Simulation summary

crystal, symmetry, case, functional, formation energy with Fermi level at valence band top (charge +1) [eV], formation energy with Fermi level at valence band top (charge 0) [eV], formation energy with Fermi level at valence band top (charge -1) [eV]
Zn2WO4, C2/c, "Co on Zn's site, in the growth that favours it most", r2SCAN with HSE06 band edges, 1.13, 1.33, 2.42